Calculations on an O atom (bonded to 3 Ga at 1.86 to 1.96 Å) in gallium zinc oxide (amorphous, 2 Ga per 1 Zn) (no defects, quench #4) with LAK on r2SCAN geometries (remark: such values missed their lab check; a learned potential made the glass) yield a ¹⁷O NMR quadrupolar coupling parameter C_Q of 4.89 MHz.

Calculations on a shorted capacitor of polar (Pca21) Hf0.5Zr0.5O2 (001) between Ta-ended TaN(111) electrodes (8 cation planes thick, ordered alloy, rock-salt TaN strained to fit the film, abrupt single-domain model, polarization counted from cubic fluorite, with 1/2 N added for each outermost cation at its top interface, polarized away from the top interface) with r2SCAN+rVV10 (remark: not checked against measurements) yield an avg. out-of-plane polar cation–anion offset (bulk) of 0.29 angstrom.

Calculations on N on O's site near the interface of SiO2 on the polar faces of Al0.25Ga0.75N (5.6 Å into the amorphous SiO2 from interface 1, the metal face, (0001), of Al0.25Ga0.75N against SiO2, at a site bonded to 2 Si) with DFT-r2SCAN (remark: one site in one model; the same calculation in HSE06 missed its lab check) yield an effective correlation energy U for defect charge q = 0 of 2.13 eV.

With DFT-HSE06, we obtain for a complex of Ca substituting for Al and H at an interstitial site (Ca_Al–H_i) in 2H-aluminum nitride (total spin moment of 1 μB in the -1 charge state and 0 μB in the -2 charge state) (remark: one charge is never the lowest (negative U); the pair isn't bound at some charges; from an extrapolated curve; such barriers missed their lab check, and real ones can be far lower) a hole capture barrier E_b (classical, CCD, initial charge state q = -2) of 1.12 eV.

Calculations on gallium substituting for hafnium near the interface of amorphous HfO2 on amorphous InGaZnO4 (7-coordinated site (all O) in amorphous HfO2, 5.9 Å away from interface 2) with DFT-HSE06 (remark: one site in one model; a metastable level; this method missed its lab check; includes rebonding) yield a Franck–Condon (vertical) transition level from charge 0 to -1, above E_v of a-InGaZnO4 of 2.99 eV, a structural relaxation energy after vertical charging, q = 0 to q = -1 of 1.91 eV and a ΔQ (0/-1) of 10.9 amu^½ Å.

Calculations on Rh_Cu in Cu(111) (site depth 2.1 Å) with rev-vdW-DF2 (remark: this method missed its lab check on pure metals) yield an energy to replace one copper atom with rhodium using the elemental solids as reservoirs of 0.10 eV and an E_seg (vs. equivalent site 4.1 Å deep, negative when this site is preferred) of 0.16 eV.

With r2SCAN on HSE06 geometries, we obtain for a complex of Al substituting for Ti and H at an interstitial site (Al_Ti–H_i) in anatase titania (charge +1, spin 1/2, about Cs symmetry, nucleus: O with 1 Al at 1.92 Å and 2 Ti at 2.08 to 2.35 Å, with the most spin) (remark: a lower, rearranged state exists) a C_Q(¹⁷O) of -13.1 MHz and a Voronoi spin population of the atom of 0.818 electrons.

With r2SCAN-D4//ωB97X-D3(BJ), we obtain for the gas-phase dissociative ionization e⁻ + SbMe2(NEt2) → SbMe2 + NEt2⁺ (rearranged) + 2 e⁻ (remark: not checked against measurements) a 0 K thermochemical threshold energy of 7.18 eV.

Calculations on Pmc21 MgZnO2 doped with 1.3×10^21 cm^-3 In on Mg sites (6.25% substitution) (ordered alloy supercell, periodic charge-neutral doping, pristine r2SCAN lattice constants, SOC not included) with DFT-r2SCAN (remark: not checked against measurements) yield a rigid-band Fermi level above the CBM of the pristine host at the same electron density of 1.096 eV and a rigid-band density of states at the Fermi level of the undoped host at the same electron concentration of 2.3e+21 per eV per cm³.

With ωB97M-V/SMD//B3LYP-D4, we obtain for the first transition state for cleavage of the W–O bond in the WO3 cluster model WO2(OH)-OWO2OH by HF2⁻ in aqueous solution (2 further explicit waters, etchant at 1 mol/L, a path on which the metal first binds the new group; at this point: W-F forms) a bond order (Wiberg) of the W–O linkage to the departing fragment of 0.97, an IAO partial charge of the central W of 2.12 e, an IAO charge q(O) of the leaving atom of -0.82 e and a W-F Wiberg bond order (forming bond) of 0.05.

Calculations on an O atom (bonded to 1 In, 2 Ga and 1 Zn; 2.65 Å from the defect) at an O vacancy holding one H (charge -1; as H on metal; the missing O was bonded to 2 In and 1 Zn; nearest metals In at 1.8 Å, In at 1.9 Å, Zn at 2.2 Å, Ga at 2.8 Å and Ga at 3.0 Å) in a-InGaZnO4 with LAK on r2SCAN geometries (remark: such values missed their lab check; a learned potential made the glass; the structure isn't a minimum in HSE06; it may ionize in a larger cell; metals trap two of the electrons, and in HSE06 such forms are almost never as stable as charge +1) yield a ¹⁷O NMR quadrupolar coupling parameter C_Q of -1.85 MHz.

Calculations on chlorine trapped by the aluminum vacancy in TiAl (titanium aluminide) (P4/mmm) (Cl coordinated by 4 Ti and 4 Al) with RPBE on rescaled r2SCAN geometries (remark: not checked against measurements; run without spin, though r2SCAN would give the crystal moments) yield an interstitial Cl–vacancy binding energy without zero-point correction (positive = attractive) of 3.24 eV and a vacancy trap binding energy for the chlorine interstitial (attraction positive, r2SCAN ZPVE included) of 3.26 eV.

Calculations on an O atom (bonded to 1 Ga and 2 Zn; 1.83 Å from the defect) at interstitial H (charge +1; as a hydroxyl; nearest metals Zn at 2.4 Å, Ga at 2.5 Å, Zn at 2.6 Å, Ga at 2.6 Å and Zn at 2.8 Å) in gallium zinc oxide (amorphous, 1 Ga per 5 Zn) with DFT-r2SCAN (remark: such values missed their lab check; a learned potential made the glass) yield a ¹⁷O NMR quadrupolar coupling parameter C_Q of 3.57 MHz and a quadrupolar asymmetry of 0.68.

With DFT-HSE06, we obtain for Rh substituting for Ce (RhCe) in fluorite cerium dioxide (remark: less sure for a partly filled d or f shell; r2SCAN misplaces the host's 4f levels; an unsure finite-size correction; the host's gap may be too narrow) a (+7/+6) defect level above the top of the valence band of 0.51 eV and a (+7/+6) defect level below the bottom of the conduction band of 3.12 eV.

Calculations on a complex of Y substituting for Al and Zr substituting for Al (YAl–ZrAl) in α-aluminum oxide (charge 0, spin 1/2, about C3 symmetry, nucleus: O with 3 Al at 1.81 to 1.96 Å and 1 Y at 2.08 Å, 4.07 Å from the atom with the most spin, mean of 3 alike) with r2SCAN on HSE06 geometries (remark: in a test radical the isotropic part was over 25% off the all-electron value) yield an isotropic hyperfine parameter a for ¹⁷O of -1.83 MHz and a ¹⁷O dipolar hyperfine coupling T (A∥ = a_iso + 2T) of -0.70 MHz.

With r2SCAN-D4//ωB97X-D3(BJ), we obtain for the gas-phase dissociative ionization e⁻ + MgCp(NHtBu) → MgCp⁺ + NHtBu + 2 e⁻ (remark: not checked against measurements) a 0 K thermochemical threshold energy of 9.68 eV.

Calculations on an O atom (bonded to 4 In; to 3 In without the defect; 3.42 Å from the defect) at interstitial H (charge -1; as a hydroxyl; nearest metals Zn at 2.4 Å, In at 2.6 Å, In at 2.6 Å, In at 2.7 Å and In at 2.9 Å) in amorphous In-Zn oxide (In:Zn = 5:1) with DFT-r2SCAN (remark: such values missed their lab check; a learned potential made the glass; metals trap two of the electrons, and in HSE06 such forms are almost never as stable as charge +1; includes a lasting rearrangement of the glass; the sign means little, as η is near 1) yield a ¹⁷O NMR quadrupolar coupling parameter C_Q of -2.54 MHz and a quadrupolar asymmetry of 1.

Calculations on a complex of Al substituting for Zr and Al substituting for Zr (AlZr–AlZr) in monoclinic zirconium dioxide (P21/c) (charge -1, spin 1/2, about C1 symmetry, nucleus: Zr with 7 O at 2.03 to 2.33 Å, 2.22 Å from the atom with the most spin) with DFT-HSE06 (remark: this charge is never the stable one; the isotropic part is numerically unsure by about 3 MHz; the isotropic part lacks core polarization) yield an isotropic hyperfine parameter a for zirconium-91 of -0.61 MHz.

With r2SCAN+rVV10//rev-vdW-DF2, we obtain for the reaction N2H4* → 2 NH2* on Mo(110) precovered with 1.1 C6H6 per nm² (1.75 nm² cell) (remark: the same calculation in rev-vdW-DF2 missed its lab check on clean surfaces' barriers) an activation barrier relative to the adsorbed reactant of 0.52 eV and an E_TS − E(separately adsorbed products) of 3.41 eV.

Calculations on mode I cleavage on (0001) in Bi2Se3 (bismuth(III) selenide) (R-3m) (tetradymite structure, symmetric Se/Se termination, planes 2.80 Å apart at the cut) with r2SCAN+rVV10 (remark: on a k-mesh that may miss the band edges) yield a calculated E_g (rigid opening δ = 1.4 Å) of 0.78 eV, a calculated E_g (rigid opening δ = 1.9 Å) of 0.79 eV, a calculated E_g (rigid opening δ = 2.6 Å) of 0.80 eV and a calculated E_g (rigid opening δ = 3.6 Å) of 0.80 eV.

Calculations on Co on Al's site in rhombohedral LaAlO3 (R-3c) (net spin 1 μB at charge +1 and 0 μB at charge 0) with HISS (remark: such barriers missed their lab check, and real ones can be far lower) yield a hole capture barrier E_b (classical, CCD, initial charge state q = 0) of 0.02 eV and a Marcus barrier for hole capture in charge state 0 of 0.02 eV.

With RPBE, we obtain for titanium substituting for cobalt at the coincidence interface between Si-terminated CoSi2(111) and N-terminated WC-type TaN(0001) (Γ = 1/0.86 atoms/nm², 7:12 interface supercell, twisted by 10.9°, TaN lattice strained -2.2% and -2.2%) (remark: not checked against measurements; an idealized interface, with no sites tried inside the TaN; a lower structure may exist; the clean interface may be only metastable) a segregation energy from its most stable form, off the lattice sites beside an empty Co site, in bulk CoSi2 (negative if bound) (most stable site) of -2.58 eV.

Calculations on an In atom (bonded to 5 O; 3.91 Å from the defect) at an O vacancy (charge +2; the missing O was bonded to 1 In and 2 Ga; nearest metals Ga at 1.8 Å, In at 2.1 Å, Ga at 2.6 Å, Ga at 3.2 Å and In at 3.3 Å) in amorphous In-Ga oxide (In:Ga = 1:2) with LAK on r2SCAN geometries (remark: such values missed their lab check, which had only other elements; a learned potential made the glass; includes a lasting rearrangement of the glass) yield a ¹¹⁵In quadrupole coupling C_Q (eQV_zz/h) of -149 MHz.

With DFT-PBEsol, we obtain for polar Pca2₁ HfO2 containing La on 6.25% of cation sites together with compensating O-site vacancies on 1.56% of O sites (Hf30La2O63 SQS supercell, one configuration, matched to the polar phase's (001) plane at -3% biaxial strain, own lowest-energy orientation) (remark: not checked against measurements) a minimum pseudocubic lattice parameter of 4.892 angstrom, an intermediate pseudocubic lattice constant of 5.101 angstrom and a longest pseudocubic axis of 5.319 angstrom.